DFT results

When the reaction TiI4 → TiI3* + I* at a full inhibitor layer of butanethiol (bound by BuSH → C4H9S* + ½ H2; 5.6 per nm²), less one molecule per cell, on clean TiN(100) (in-plane cell area 1.78 nm²) is calculated with r2SCAN+rVV10 (remark: not checked against measurements; the inhibitors move aside, over an unknown barrier; the reference layer relaxed to a lower form), the saddle-point energy relative to the isolated reactants is 0.45 eV, the E$_{a}$ from the adsorbed state is 1.05 eV, the TS energy on the inhibited surface relative to that on the uninhibited surface, each at its best site is 4.19 eV and the reaction energy from the separated reactants to the adsorbed products is -0.02 eV.
When the reaction Hf(NMe2)4 → C8H23HfN4* + H* (by C-H scission; Hf(NMe2)4 = tetrakis(dimethylamido)hafnium) at a full inhibitor layer of (3-aminopropyl)triethoxysilane (bound by APTES → SiC7H18NO2* + C2H5O*; 1.3 per nm²) on clean tungsten (110) surface (10 Pa gas pressure, 1.48 nm² cell) is calculated with transition-state theory on rev-vdW-DF2//r2SCAN+rVV10 (remark: not checked against measurements; a product has no bond to the surface, and might desorb; assumes that the H is carried off; its electronic state is in doubt; the reference layer relaxed to a lower form; with estimated vibrations), the log10 of the site-normalized net reaction rate in s⁻¹ at 150 °C, with competing channels neglected is -21.1, the log10 of the site-normalized net reaction rate in s⁻¹ at 250 °C, with competing channels neglected is -18.4 and the log10 of the site-normalized net reaction rate in s⁻¹ at 350 °C, with competing channels neglected is -16.5.
When H2 adsorbed on a full inhibitor layer of benzaldehyde (bound by benzaldehyde → C7H5O* + ½ H2; 2.5 per nm²) on bare Ru(0001) (1.57 nm² cell) is calculated with r2SCAN+rVV10 (remark: includes a rearrangement of the surface), the shortest hydrogen–ruthenium distance, from the molecule to the surface is 1.75 Å, the maximum H–H bond extension Δr/r$_{0}$ in the molecule on adsorption is 15 % and the net charge of the adsorbed molecule by Bader charge analysis is 0.00 e.
When the reaction Ru(tmm)(CO)3 → Ru(tmm)(CO)2* + CO (Ru(tmm)(CO)3 = tricarbonyl(trimethylenemethane)ruthenium) on bare amorphous HfO$_{2}$ surface (10 Pa gas pressure, 1.19 nm² cell) is calculated with transition-state theory on ωB97M-V//r2SCAN+rVV10 (remark: not checked against measurements; one patch of a glass that a learned potential made), the E$_{A}$ (Arrhenius) for volatile product desorption at 250 °C is 0.30 eV and the log10[k$_{des}$(product) (s⁻¹)] at 250 °C is 12.1.
When the reaction O-[C10H23Si]* + MoO2Cl2 → O-MoOCl2(O[C10H23Si])* at a full inhibitor layer of (dimethylamino)dimethyl(octyl)silane (bound by SiMe2(nOct)(NMe2) + H* → SiC10H23* + C2H7N; 2.8 per nm²) on amorphous SiO$_{2}$ with 4.1 OH/nm² (in-plane cell area 1.45 nm²) is calculated with ωB97M-V//r2SCAN+rVV10 (remark: not checked against measurements; one patch of a glass that a learned potential made; the slab has a lower form), the reaction energy from the separated reactants to the adsorbed products is -0.24 eV.